Simulation summary

[DFT (r2SCAN)] Zr4NbAl3 [P4/mmm]: ε_2^inter(0.5 eV) = 56, ε_2^inter(0.75 eV) = 35, ε_2^inter(1 eV) = 36, ε_2^inter(1.25 eV) = 40, ε_2^inter(1.5 eV) = 40, ε_2^inter(2 eV) = 29
[DFT (r2SCAN)] GaInSc4O [Cmcm]: ε_2^inter(0.5 eV) = 16, ε_2^inter(0.75 eV) = 34, ε_2^inter(1 eV) = 38, ε_2^inter(1.25 eV) = 39, ε_2^inter(1.5 eV) = 25, ε_2^inter(2 eV) = 16
[DFT (r2SCAN)] Ti2S [Pnnm]: ε_2^inter(0.5 eV) = 66, ε_2^inter(0.75 eV) = 51, ε_2^inter(1 eV) = 35, ε_2^inter(1.25 eV) = 31, ε_2^inter(1.5 eV) = 28, ε_2^inter(2 eV) = 22
[DFT (r2SCAN)] Zn4LaBa3 [P4/mmm]: ε_2^inter(0.5 eV) = 68, ε_2^inter(0.75 eV) = 39, ε_2^inter(1 eV) = 25, ε_2^inter(1.25 eV) = 19, ε_2^inter(1.5 eV) = 15, ε_2^inter(2 eV) = 14
[DFT (r2SCAN)] PtNb2Ta5 [C2/m]: ε_2^inter(0.5 eV) = 136, ε_2^inter(0.75 eV) = 85, ε_2^inter(1 eV) = 60, ε_2^inter(1.25 eV) = 43, ε_2^inter(1.5 eV) = 33, ε_2^inter(2 eV) = 24
[DFT (r2SCAN)] RhCo5 [Cmmm]: ε_2^inter(3 eV) = 16, ε_2^inter(5 eV) = 5.0
[DFT (r2SCAN)] AlZnAu4Mg2 [R-3m]: ε_2^inter(3 eV) = 4.4, ε_2^inter(5 eV) = 3.1
[DFT (r2SCAN)] AgPt3 [Cmmm]: ε_2^inter(0.5 eV) = 110, ε_2^inter(0.75 eV) = 61, ε_2^inter(1 eV) = 36, ε_2^inter(1.25 eV) = 26, ε_2^inter(1.5 eV) = 22, ε_2^inter(2 eV) = 16
[DFT (r2SCAN)] Y2HfIr2In3 [Amm2]: ε_2^inter(0.5 eV) = 101, ε_2^inter(0.75 eV) = 61, ε_2^inter(1 eV) = 42, ε_2^inter(1.25 eV) = 36, ε_2^inter(1.5 eV) = 26, ε_2^inter(2 eV) = 20
[DFT (r2SCAN)] Sc5AsSe4 [Immm]: ε_2^inter(0.5 eV) = 5.5, ε_2^inter(0.75 eV) = 2.5, ε_2^inter(1 eV) = 2.1, ε_2^inter(1.25 eV) = 2.0, ε_2^inter(1.5 eV) = 2.2, ε_2^inter(2 eV) = 2.1
[DFT (r2SCAN)] Zn5Au2Sr [Immm]: ε_2^inter(3 eV) = 5.2, ε_2^inter(5 eV) = 5.0
[DFT (r2SCAN)] SnBiAg2Se4 [R3m]: ε_2^inter(0.5 eV) = 19, ε_2^inter(0.75 eV) = 13, ε_2^inter(1 eV) = 7.7, ε_2^inter(1.25 eV) = 4.8, ε_2^inter(1.5 eV) = 9.0, ε_2^inter(2 eV) = 26